Task: estimate the PBEsol on HSE06 geometries result for the H interstitial next to a vanadium atom occupying a Si lattice site in 4H-silicon carbide (4H polytype, charge -2, spin 1, on the quasi-cubic site of Si, about Cs symmetry, nucleus: V with 1 H at 1.70 Å and 4 C at 2.05 to 2.10 Å, part of the defect and with the most spin) (remark: not checked against measurements).
Answer: eQV_zz/h (⁵¹V) 8.12 MHz